Calculated properties

Calculations on the recoil ejection of SiH from the surface of 2×1 reconstructed Si$_{0.5}$Ge$_{0.5}$(100) surface, each dimer atom bearing one H, with O added at a density of 0.8 per square nanometre (kick along the outward normal to the group SiH as a whole, which has 1 Si-Si, 1 Si-Ge and 1 Si-O bonds to the surface and whose Si lies 1.38 Å below the highest atom, 1.22 nm² cell at 0 K, one trajectory after a recoil of 11.85 eV) with r2SCAN molecular dynamics yield a potential energy gain after 6.12 fs of 1.33 eV, a potential energy gain after 12.2 fs of 3.73 eV, a potential energy gain after 20.71 fs of 5.79 eV, a potential energy gain after 29.8 fs of 6.57 eV, a potential energy gain after 42.01 fs of 7.40 eV and a potential energy gain after 57.04 fs of 8.25 eV.
With r2SCAN molecular dynamics, we obtain for the recoil ejection of TiO from the surface of bare TiN(100) modified by 2:1 O-for-N replacement (8.4/nm²) (13.89 eV outward recoil normal to the surface applied to all of TiO including shared ligands, one trajectory, 3 Ti-O and 1 O-Ti bonds to the surface, Ti 0.61 Å below the highest atom, A = 0.71 nm², T = 0 K) a potential energy gain after 93.9 fs of 10.69 eV, a potential energy gain after 127.59 fs of 11.16 eV and a potential energy gain after 172.5 fs of 12.02 eV.
Calculations on one impact of a neutral 50 eV Ar atom on bare MgO(100) (incident along the normal, aimed at a point 0.1 Å from the highest Mg atom, on a line that passes 0.10 Å from Mg at the top and 0.09 Å from O 2.1 Å below the top, slab at 0 K, depths below the host's highest atom, negative above it) with r2SCAN molecular dynamics (remark: one trajectory, not a mean) yield a potential energy gain after 0.8 fs of -0.03 eV, a potential energy gain after 5 fs of -0.05 eV, a potential energy gain after 9.2 fs of 0.00 eV, a potential energy gain after 13.4 fs of 0.91 eV, a potential energy gain after 17.7 fs of 10.84 eV and a potential energy gain after 20.8 fs of 21.69 eV.
Calculations on one impact of a neutral 25 eV Ne atom on amorphous SiO$_{2}$ with a free OH surface concentration of 1.4 × 10¹⁴ cm⁻² (incident along the normal, aimed at a point 0.1 Å from the highest Si atom, on a line that passes 1.28 Å from O at the top and 1.96 Å from H 0.1 Å above the top, slab at 0 K, depths below the host's highest atom, negative above it) with r2SCAN molecular dynamics (remark: the total energy wasn't well conserved; one trajectory, not a mean; a learned potential made the glass) yield a potential energy gain after 0.8 fs of 0.00 eV, a potential energy gain after 5.1 fs of 0.25 eV, a potential energy gain after 9.3 fs of 2.24 eV, a potential energy gain after 14 fs of 7.24 eV, a potential energy gain after 18.7 fs of 13.09 eV and a potential energy gain after 21.2 fs of 11.76 eV.
Calculations on one impact of a neutral 15 eV Ar atom on uncovered amorphous Al$_{2}$O$_{3}$ surface (normal incidence, aimed 0.1 Å from the highest atom (O), path passing 0.10 Å from O at the top and 1.49 Å from Al 0.5 Å below the top, slab at 0 K, depth below the host's highest atom (negative above)) with r2SCAN molecular dynamics (remark: the total energy wasn't well conserved; one trajectory, not a mean; a learned potential made the glass) yield a potential energy gain after 1.3 fs of -0.01 eV, a potential energy gain after 8.9 fs of 0.16 eV, a potential energy gain after 16.7 fs of 1.80 eV, a potential energy gain after 23.8 fs of 5.46 eV, a potential energy gain after 27.8 fs of 5.62 eV and a potential energy gain after 56.1 fs of 7.82 eV.
With r2SCAN molecular dynamics, we obtain for the recoil ejection of HfCl4 from the surface of rearranged form of bare monoclinic HfO2(001), then modified (O replaced by 2 Cl: 5.7 per nm²) (kick along the outward normal to the group HfCl4 as a whole with ligands that it shared with its neighbours, which has 2 Hf-O and 3 Cl-Hf bonds to the surface and whose Hf lies 2.26 Å below the highest atom, 1.06 nm² cell at 0 K, one trajectory after a recoil of 6.713 eV) (remark: may be off, as the trajectory didn't conserve energy well) a potential energy gain after 806.02 fs of 4.38 eV, a potential energy gain after 893.02 fs of 4.71 eV, a potential energy gain after 980.01 fs of 4.24 eV and a potential energy gain after 1064.01 fs of 4.64 eV.